DFT results

r2SCAN run on CoPd4Pt (space group C2/m) finished: states at Fermi level with spin-orbit coupling = 0.84 per eV per atom
r2SCAN run on SnRu5Y2Si2 (space group P4/mbm) finished: states at Fermi level with spin-orbit coupling = 0.30 per eV per atom
r2SCAN run on Sn2Pt2Mg (space group C2/m) finished: states at Fermi level with spin-orbit coupling = 0.26 per eV per atom
r2SCAN run on ScAu8Zn2 (space group C2/m) finished: states at Fermi level with spin-orbit coupling = 0.22 per eV per atom
r2SCAN run on SnAuCoSe3 (space group Cmcm) finished: states at Fermi level with spin-orbit coupling = 0.27 per eV per atom
r2SCAN run on In3ZnAu4Sr2 (space group P-4m2) finished: states at Fermi level with spin-orbit coupling = 0.48 per eV per atom
r2SCAN run on Ba2Au3Bi (space group Fmmm) finished: states at Fermi level with spin-orbit coupling = 0.34 per eV per atom
r²SCAN+rVV10 run on TiCuBi2S5 (space group Cmc21) finished: states at Fermi level with spin-orbit coupling = 0.35 per eV per atom
r2SCAN run on Ir4Y3P4 (space group Immm) finished: states at Fermi level with spin-orbit coupling = 0.26 per eV per atom, cohesive energy with spin-orbit coupling = 5.93 eV/atom
r2SCAN run on Tl5Nd3 (space group Cmcm) finished: states at Fermi level with spin-orbit coupling = 0.50 per eV per atom
r2SCAN run on Co6WTi (space group Cmmm) finished: states at Fermi level with spin-orbit coupling = 0.51 per eV per atom, cohesive energy with spin-orbit coupling = 5.01 eV/atom
r2SCAN run on CuAg2Sb (space group P4/mmm) finished: states at Fermi level with spin-orbit coupling = 0.27 per eV per atom
r2SCAN run on PtNi3LaB (space group P6/mmm) finished: states at Fermi level with spin-orbit coupling = 0.41 per eV per atom, cohesive energy with spin-orbit coupling = 5.37 eV/atom
r2SCAN run on Ir2ScSi4 (space group Pnma) finished: states at Fermi level with spin-orbit coupling = 0.20 per eV per atom, cohesive energy with spin-orbit coupling = 5.84 eV/atom
r2SCAN run on RuHfB4 (space group Cmmm) finished: states at Fermi level with spin-orbit coupling = 0.23 per eV per atom, cohesive energy with spin-orbit coupling = 6.76 eV/atom
r²SCAN+rVV10 run on U3AgK2Se8 (space group Cm) finished: states at Fermi level with spin-orbit coupling = 0.05 per eV per atom
r2SCAN run on MoSi2-type AlAu2 finished: states at Fermi level with spin-orbit coupling = 0.23 per eV per atom
r2SCAN run on Sn4CuIr3Sr2 (space group P-4m2) finished: states at Fermi level with spin-orbit coupling = 0.60 per eV per atom
r²SCAN+U run on Mn3YRa4O12 (space group R-3m) finished: states at Fermi level with spin-orbit coupling = 0.56 per eV per atom
r2SCAN run on ZrNiAu (space group I4mm) finished: states at Fermi level with spin-orbit coupling = 0.39 per eV per atom
r2SCAN run on Rh6MgSiSb3 (space group P-6m2) finished: states at Fermi level with spin-orbit coupling = 0.37 per eV per atom
r2SCAN run on ZnPtLaGe2 (space group P4/nmm) finished: states at Fermi level with spin-orbit coupling = 0.28 per eV per atom
r2SCAN run on Al3MnHf2 (space group R-3m) finished: states at Fermi level with spin-orbit coupling = 0.67 per eV per atom, cohesive energy with spin-orbit coupling = 4.82 eV/atom
r2SCAN run on Sn2AuBaGe (space group I4mm) finished: states at Fermi level with spin-orbit coupling = 0.21 per eV per atom
r2SCAN run on Ru5MoHf2B2 (space group P4/mbm) finished: states at Fermi level with spin-orbit coupling = 0.22 per eV per atom
r2SCAN run on Sr2ScPd4Sb3 (space group P-4m2) finished: states at Fermi level with spin-orbit coupling = 0.61 per eV per atom
r2SCAN run on PtRhLaP2 (space group P4/nmm) finished: states at Fermi level with spin-orbit coupling = 0.40 per eV per atom, cohesive energy with spin-orbit coupling = 5.38 eV/atom
r2SCAN run on Au2RuY8 (space group C2/m) finished: states at Fermi level with spin-orbit coupling = 0.65 per eV per atom
r2SCAN run on Ir2Ba3Si4 (space group C2/m) finished: states at Fermi level with spin-orbit coupling = 0.68 per eV per atom
r2SCAN run on Cu2Pt3 (space group P-3m1) finished: states at Fermi level with spin-orbit coupling = 0.71 per eV per atom, cohesive energy with spin-orbit coupling = 4.77 eV/atom
r2SCAN run on Au3Mg5 (space group P63/mcm) finished: states at Fermi level with spin-orbit coupling = 0.36 per eV per atom
r2SCAN run on CuPt3Ca2 (space group P63/mmc) finished: states at Fermi level with spin-orbit coupling = 0.43 per eV per atom, cohesive energy with spin-orbit coupling = 4.76 eV/atom